PBEsol predicts that AuSb$_8$ in P$\bar{3}$m1 (wavelength: 633, thickness: 10) has a spectrally averaged (400–700 nm) volume-normalised absorption of a small nanosphere in water of 6.5 μm² per μm³, a spectrally averaged (700–1350 nm) volume-normalised absorption of a small nanosphere in water of 1.6 μm² per μm³ and an imaginary part of the interband dielectric function averaged over 800–2500 nm of 104.1.
PBEsol gives ZnAl in P$\bar{6}$m2 (wavelength: 633, thickness: 10) a spectrally averaged (400–700 nm) volume-normalised absorption of a small nanosphere in water of 2.4 μm² per μm³, a spectrally averaged (700–1350 nm) volume-normalised absorption of a small nanosphere in water of 0.7 μm² per μm³ and an imaginary part of the interband dielectric function averaged over 800–2500 nm of 100.8.